Computed values

Cs2YCuBr6 [Fm-3m]; r2SCAN+rVV10; atomic volume 32.1 Å³/atom